Computed values

Task: estimate the GGA-PBEsol result for FeSi-type RuSi.
Answer: polycrystalline shear modulus in the Voigt-Reuss-Hill approximation 109.0 GPa, polycrystalline Young's modulus (Hill) 282.3 GPa, C11 327.5 GPa, C12 179.7 GPa and C44 141.4 GPa

Q: What does PET-OMAD-S (machine-learned potential) give for ordered Hg0.5Zn0.5S (space group P2) (-2.4% uniaxial strain along [001])?
A: The E(ε) − E(0) is 2.237 meV per atom and the uniaxial stress (tension positive) is -1.517 GPa.

Task: estimate the PBE+D3(BJ) result for Sc2SeTe2 (space group R3m).
Answer: theoretical energy gap 0.41 eV

Q: What does r²SCAN give for FeCoNi (space group I4mm)?
A: The DOS within ~0.2 eV of EF is 0.818 states/eV per atom, the average vF is 3.254 10⁵ m/s, the near-EF spin polarization is -68.75 % and the highest spin magnetic moment among all atomic sites is 2.891 μB.

Q: What does HSE give for a 2D sheet of ZrSnS4 (zirconium tin sulfide)?
A: The theoretical Eg (direct) is 1.864 eV.

Q: What does HSE06@PBE give for Rb2AgInCl6 double perovskite (-0.5% biaxial strain in the (001) plane)?
A: The theoretical Eg (direct) is 2.309 eV.

Q: What does GGA-PBE give for NbMnP (niobium manganese phosphide) (space group Pnma) (-2% uniaxial strain along [010])?
A: The atomic volume is 13.1 A^3/atom.

Task: estimate the PET-OMat-S (machine-learned potential) result for perovskite KZnF3 (space group Pm-3m) (+1% uniaxial strain along [001]).
Answer: E(ε) − E(0) 0.365 meV per atom and uniaxial stress (tension positive) 0.841 GPa

Q: What does MACE-MPA-0 (machine-learned potential) give for ScLuO3 (scandium lutetium oxide) (space group P3m1) (remark: without LO-TO splitting)?
A: The highest-frequency Γ mode without LO–TO splitting is 519 cm⁻¹.

Q: What does B3LYP give for Na2NiO2 (sodium nickel oxide) (space group Immm) (+1% uniaxial strain along [100])?
A: The theoretical Eg (direct) is 3.893 eV.

Q: What does GGA-PBE give for Ga8P3NAs4 (space group R3m)?
A: The theoretical energy gap is 0.00 eV.

Task: estimate the GGA-PBE result for the Ti-Ru-Al compound Ti2Ru3Al3 (space group P-4m2).
Answer: atomic volume 14.6 A^3/atom

Q: What does MEAM (force field) give for the Fe-Co-Ni compound Fe2CoNi2 (space group R-3m) (+0.75% biaxial strain in the (0001) plane)?
A: The E(ε) − E(0) is 1.329 meV per atom and the avg. in-plane stress (+ = tension) is 2.471 GPa.

Q: What does GGA-PBE give for HfTi3O8 (space group P2/m) (+1.2% biaxial strain in the (001) plane)?
A: The atomic volume is 11.3 A^3/atom.

Task: estimate the HSEsol result for rocksalt LaN (space group Fm-3m) (+3% shear strain between [110] and [001]).
Answer: theoretical Eg (direct) 0.706 eV

Task: estimate the rigid-ion Morse (force field) result for Zn2NiO3 (zinc nickel oxide) (space group P-3m1).
Answer: incompressibility 192 GPa